Computed values

As substituting for Si at the Σ5 (210)[001] symmetric tilt grain boundary in diamond-cubic Si, substituting for Si 1.9 Å from the boundary plane, charge +1, one solute atom per 0.99 nm²
functional: DFT (r2SCAN)
remark: not checked against measurements; no finite-size charge correction
segregation energy relative to a substitutional site in bulk Si (negative = favorable segregation): -0.02 eV